First-principles data

| crystal | space group | system | theory | result |
|---|---|---|---|---|
| cadmium metaarsenate | P-31m | absolute temperature 300 K | DFT-r2SCAN | lattice component of thermal conductivity (κl) 12 W/m·K; κ_lat without phonon-isotope scattering 12 W/m·K; lattice thermal conductivity including grain-boundary scattering (100 nm grains) 8.6 W/m·K; phononic thermal diffusivity 4.6 mm²/s; ρc_v 2.60 MJ/(m³ K); heat-capacity-weighted mean anharmonic linewidth relative to frequency (%) 0.91 |
| Ca2HfO6Rh | P21/c | absolute temperature 300 K | DFT-r2SCAN | median mean free path of heat-carrying phonons 51 nm; median heat-carrier speed 3.3 km/s; median lifetime of the phonons responsible for heat conduction 12 ps |
| O6PdRhSr | P312 | - | r2SCAN and HSE06 | highest polar LO phonon frequency 642 cm^-1 |
| F2O2Sr2 | C2/m | - | DFT-r2SCAN | average phonon frequency of the Sr atoms 150 cm^-1; average phonon frequency of the O atoms 367 cm^-1; average phonon frequency of the F atoms 237 cm^-1 |
| Ba5Y8Mn4O21 | I4/m | - | r2SCAN+U | maximum phonon frequency 614 cm^-1; highest longitudinal-optic mode frequency at the Brillouin zone centre 605 cm^-1; first moment of the normalized phonon density of states 275 cm^-1; Debye temperature ΘD based on the mean phonon frequency ⟨ω⟩ 528 K; max. phononic bandgap width 0 cm^-1; energy of zero-point lattice vibrations 51.1 meV per atom |
| double perovskite Ca2NiO6W | - | - | r2SCAN+U | mean on-site force constant Φii of Ca 124 N/m; mean on-site force constant Φii of Ni 185 N/m; mean on-site force constant Φii of W 641 N/m; mean on-site force constant Φii of O 215 N/m |
| Hf2Ni | I4/mcm | - | DFT-r2SCAN | percent change in lattice parameter a per 1% change in volume 0.26; percent change in lattice parameter c per 1% change in volume 0.48 |
| SbAsS3 | Pnma | electrons | HSE06 + spin-orbit coupling | thermoelectric power at 600 K and a carrier density of 1e+18 cm⁻³ -611 uV/K; thermoelectric power at 600 K and a carrier density of 1e+19 cm⁻³ -415 uV/K; thermoelectric power at 600 K and a carrier density of 1e+20 cm⁻³ -234 uV/K; thermoelectric power at 600 K and a carrier density of 1e+21 cm⁻³ -94 uV/K |